Simulation summary

With DFT (LDA), we obtain for full-Heusler Ru2VSi (7.5 GPa) (remark: not the ground state) a volume of 12 Å³/atom.